Simulation summary

PBEsol on HSE06 geometries gives an O vacancy with added 2 H (charge +2; 6.8 Å into the amorphous InGaZnO4 from the interface; nearest its centre are H at 0.5 Å, In at 1.8 Å and H at 1.9 Å) in a stack of non-crystalline Al2O3 layer over a non-crystalline InGaZnO4 underlayer (remark: atoms' shifts narrowly missed their lab check; one small model of the interface; includes a wider rearrangement of the stack; atoms move off their sites) a defect-induced initial-state O 1s core-level shift for one atom 4.4 Å from the defect center of 0.46 eV.